Calculated properties

DFT (r2SCAN) gives the yttrium scandium indium nitride YScInN3 (I4mm) (remark: without LO-TO splitting) a highest optical phonon frequency at Γ of 594 cm-1. DFT-PBEsol gives rock-salt CuO a ρ_calc of 7.242 g/cm³, a nearest-neighbor distance averaged over all atoms of 2.089 Å, an a of 4.178 Å and a mean distance between the oxygen site and the 6 closest atoms of 2.089 Å. In experiments on CuO (tenorite, C2/c), the density is 6.515 g/cm³ (X-ray density from cell volume, diffraction).